crystal	case	functional	remark	core-level Hf 4f7/2 binding-energy shift (relative to the substrate's own line) [eV]
hydroxylated m-HfO2(-111) with terminal and bridging OH coverages of 2.3 and 2.3 nm⁻²	surface Hf atom (bonded to 6 O, and to O of the adsorbate; 1.6 Å below the adsorbate-free surface's top heavy atom; one of 2 alike) beside intact adsorbed Si(OEt)4, θ = 0.76 nm⁻²	PBEsol ΔSCF on r²SCAN+rVV10 geometries	its lab check passed, but had no case like this; less sure for a transition metal in a compound	-0.02